the aqueous cleavage of the Zn-O bond of Zn(OH)(H2O)2-OZn(OH)(H2O)2 (a cluster model of an oxide of In, Ga, Zn or Sn, such as IGZO or ITO) by acetic acid (pathway with the entering group first bound to the metal, at 1 M etchant with 3 more explicit waters) was studied in ωB97M-V/SMD//B3LYP-D4 (remark: this method missed its lab check; includes the metal's uptake of water; the metal may hold too few waters; forms with a further bridge, which can be much lower, were left out), where its Gibbs energy of the reactant complex relative to the separated reactants (25 °C) equals -30.4 kJ/mol and its Gibbs energy of the intermediate relative to the separated reactants (with the bond whole and a new group other than water on the metal, 25 °C) equals -46.5 kJ/mol.

aqueous NH2O⁻ cleavage of edge-site SiH-H (Si-H bond) on a 10-atom Si cage with H capping as on a (100) face, a cluster model of silicon (3 additional explicit water molecules, 1 M etchant, associative mechanism) was studied in LC-ωPBE-D3(BJ)/SMD//B3LYP-D4 (remark: this method missed its lab check), where its Gibbs energy of the reactant complex relative to the separated reactants (25 °C) equals 23.5 kJ/mol, its Gibbs energy of the intermediate relative to the separated reactants (adduct, 25 °C) equals 13.5 kJ/mol, its Gibbs energy of the second transition state relative to the separated reactants (Si-H breaks and H transfer, 25 °C) equals 67.7 kJ/mol and its Gibbs energy of the product complex relative to the separated reactants (25 °C) equals -41.8 kJ/mol.

Within r2SCAN-D4/SMD//B3LYP-D4, Ge-Si bond breaking by H2O, with assistance from H3PO4, in the water-solvated GeH2(OH)-SiH3 cluster model of SiGe (3 additional explicit water molecules, 1 M etchant, direct pathway without adduct formation) (remark: this method missed its lab check) is found to have a Gibbs energy of the reactant complex relative to the separated reactants (25 °C) of 16.6 kJ/mol, a Gibbs energy of the first transition state relative to the separated reactants (Ge-O forms, Ge-Si breaks and H transfer, 25 °C) of 160.0 kJ/mol, a Gibbs energy of the intermediate relative to the separated reactants (with the bond broken and a new group on the center, 25 °C) of 147.5 kJ/mol, a Gibbs energy of the second transition state relative to the separated reactants (3 H transfers, 25 °C) of 145.0 kJ/mol and a Gibbs energy of the product complex relative to the separated reactants (25 °C) of -0.5 kJ/mol.

the Ge-Ge bond oxidation of Ge(GeH3)2(OH)-GeH3 (germanium cluster model) by H2O2 with F⁻ in aqueous solution (microsolvated by 3 additional waters, 1 M etchant with its components preassociated, oxidation via a stepwise route) was studied in r2SCAN-D4/SMD//B3LYP-D4 (remark: this method missed its lab check), where its Gibbs energy of the reactant complex relative to the separated reactants (25 °C) equals 5.2 kJ/mol, its Gibbs energy of the intermediate relative to the separated reactants (adduct, 25 °C) equals 66.1 kJ/mol, its Gibbs energy of the second transition state relative to the separated reactants (Ge-O forms, Ge-Ge breaks, O-O breaks and H transfer, 25 °C) equals 85.9 kJ/mol and its Gibbs energy of the product complex relative to the separated reactants (25 °C) equals -347.2 kJ/mol.

ClO⁻-mediated Si–H bond oxidation of the Si model cluster Si(SiH3)2(OH)–H in water (stepwise oxidation mechanism, 3 additional explicit waters, etchant concentration 1 mol/L) was studied in ωB97M-V/C-PCM//B3LYP-D4 (remark: this method missed its lab check), where its Gibbs energy of the reactant complex relative to the separated reactants (25 °C) equals 16.5 kJ/mol, its Gibbs energy of the first transition state relative to the separated reactants (Si-O forms, 25 °C) equals 26.9 kJ/mol, its Gibbs energy of the intermediate relative to the separated reactants (adduct, 25 °C) equals 18.9 kJ/mol, its Gibbs energy of the second transition state relative to the separated reactants (H-O forms, Si-H breaks and O-Cl breaks, 25 °C) equals 65.9 kJ/mol and its Gibbs energy of the product complex relative to the separated reactants (25 °C) equals -411.2 kJ/mol.

the aqueous cleavage of the Si-O bond of Si(C(CH3)3)(CH3)2-OSiH3 (a cluster model of a silylated oxide or low-k film) by HF2⁻ (3 additional explicit water molecules, 1 M etchant, direct pathway without adduct formation) was studied in ωB97M-V/C-PCM//B3LYP-D4 (remark: this method missed its lab check), where its Gibbs energy of the reactant complex relative to the separated reactants (25 °C) equals 33.7 kJ/mol, its Gibbs energy of the transition state relative to the separated reactants (Si-F forms, Si-O breaks and H transfer, 25 °C) equals 113.2 kJ/mol and its Gibbs energy of the product complex relative to the separated reactants (25 °C) equals 39.6 kJ/mol.

the aqueous oxidation of the Si-Si bond of SiH(SiH3)2-SiH3 (a cluster model of silicon) by HO2⁻ (4 further explicit waters, etchant at 1 mol/L, multistep oxidation) was studied in PBE0-D3(BJ)/SMD//B3LYP-D4 (remark: this method missed its lab check), where its Gibbs energy of the reactant complex relative to the separated reactants (25 °C) equals 34.5 kJ/mol, its Gibbs energy of the first transition state relative to the separated reactants (Si-O forms, 25 °C) equals 40.1 kJ/mol, its Gibbs energy of the intermediate relative to the separated reactants (with the bond whole, 25 °C) equals 25.5 kJ/mol, its Gibbs energy of the second transition state relative to the separated reactants (Si-O forms, Si-Si breaks, O-O breaks and H transfer, 25 °C) equals 46.0 kJ/mol and its Gibbs energy of the product complex relative to the separated reactants (25 °C) equals -457.8 kJ/mol.

Within ωB97M-V/SMD//B3LYP-D4, the Ge–Si bond-breaking reaction in the etching of SiGe by aqueous HF2⁻ with NH4⁺, modeled by the GeH(SiH3)(OH)-SiH3 cluster (with 3 extra waters treated explicitly, 1 mol L⁻¹ preassembled etchant, direct pathway involving no adduct) (remark: this method missed its lab check) is found to have a Gibbs energy of the reactant complex relative to the separated reactants (25 °C) of 25.7 kJ/mol, a Gibbs energy of the transition state relative to the separated reactants (Ge-F forms, Ge-Si breaks and 2 H transfers, 25 °C) of 143.9 kJ/mol and a Gibbs energy of the product complex relative to the separated reactants (25 °C) of -16.9 kJ/mol.

Si–N bond cleavage in SiF3-N(SiH3)2 (silicon nitride cluster model) via acid hydrolysis with aqueous H3O⁺ (2 additional explicit water molecules, 1 M etchant, associative mechanism) was studied in DLPNO-CCSD(T)/CBS//B3LYP-D4 plus ωB97M-V/SMD solvation (remark: this method missed its lab check), where its Gibbs energy of the reactant complex relative to the separated reactants (25 °C) equals 39.6 kJ/mol, its Gibbs energy of the first transition state relative to the separated reactants (Si-O forms, 25 °C) equals 68.7 kJ/mol, its Gibbs energy of the first intermediate relative to the separated reactants (adduct, 25 °C) equals 68.3 kJ/mol, its Gibbs energy of the second transition state relative to the separated reactants (H transfer, 25 °C) equals 83.0 kJ/mol, its Gibbs energy of the second intermediate relative to the separated reactants (adduct, 25 °C) equals 47.3 kJ/mol and its Gibbs energy of the third intermediate relative to the separated reactants (adduct, 25 °C) equals 39.4 kJ/mol.

Within ωB97M-V/C-PCM//B3LYP-D4, oxidation of the Si-H bond of Si(OSiH3)3-H by Br2 in aqueous solution, Si(OSiH3)3-H modelling native SiOx on Si (+3 explicit H2O, 1 M etchant, 1-step oxidation) (remark: this method missed its lab check) is found to have a Gibbs energy of the reactant complex relative to the separated reactants (25 °C) of 37.9 kJ/mol, a Gibbs energy of the transition state relative to the separated reactants (Si-O forms, H-Br forms, Si-H breaks and Br-Br breaks, 25 °C) of 67.1 kJ/mol and a Gibbs energy of the product complex relative to the separated reactants (25 °C) of -223.9 kJ/mol.

Within ωB97M-V/SMD//B3LYP-D4, the attack of H3PO4(aq) that breaks the Si–N bond of Si(OH)3-NHSiH3 (a cluster representing silicon nitride) (4 additional explicit water molecules, 1 M etchant, associative mechanism) (remark: this method missed its lab check) is found to have a Gibbs energy of the reactant complex relative to the separated reactants (25 °C) of 26.7 kJ/mol, a Gibbs energy of the first transition state relative to the separated reactants (Si-O forms, 25 °C) of 38.5 kJ/mol, a Gibbs energy of the intermediate relative to the separated reactants (adduct, 25 °C) of 9.3 kJ/mol, a Gibbs energy of the second transition state relative to the separated reactants (Si-N breaks, 25 °C) of 25.1 kJ/mol and a Gibbs energy of the product complex relative to the separated reactants (25 °C) of -32.5 kJ/mol.

Within r2SCAN-D4/SMD//B3LYP-D4, the aqueous reaction of H2O2 with Ge(OH)F2-GeH3 (a model cluster for germanium) that oxidizes the Ge–Ge bond (stepwise oxidation mechanism, 3 additional explicit waters, etchant concentration 1 mol/L) (remark: this method missed its lab check) is found to have a Gibbs energy of the reactant complex relative to the separated reactants (25 °C) of 21.8 kJ/mol, a Gibbs energy of the first transition state relative to the separated reactants (Ge-O forms, Ge-Ge breaks and 2 H transfers, 25 °C) of 62.5 kJ/mol, a Gibbs energy of the first intermediate relative to the separated reactants (with the bond broken and nothing in its place, 25 °C) of 32.5 kJ/mol, a Gibbs energy of the second intermediate relative to the separated reactants (with the bond broken and nothing in its place, 25 °C) of 30.9 kJ/mol, a Gibbs energy of the third transition state relative to the separated reactants (Ge-O forms, O-O breaks and 3 H transfers, 25 °C) of 73.3 kJ/mol and a Gibbs energy of the product complex relative to the separated reactants (25 °C) of -355.1 kJ/mol.